LuB2C2 in P4/mbm, #127 by r²SCAN => resistivity temperature coefficient α at 300 K 0.46 % per K, ρ(77 K) 1.6 micro-ohm cm, 300 K resistivity of a 8 nm line along the most conductive of the three axes 40 micro-ohm cm, current-weighted average electron MFP ⟨ℓ⟩ at 300 K 8.9 nm, transport relaxation time τ_tr (Drude model, 300 K) 9.1 fs, electronic thermal conductivity from the Wiedemann–Franz law at 300 K 38 W/m-K
strontium chromium nitride (Sr5Cr2N6) in C2/c, #15, temp. 300 K by r²SCAN => phononic part of the thermal conductivity for heat flow along the crystallographic a axis 1.5 W/m-K, b-axis lattice thermal conductivity 1.4 W/m-K, κ_ph ∥ c 1.2 W/m-K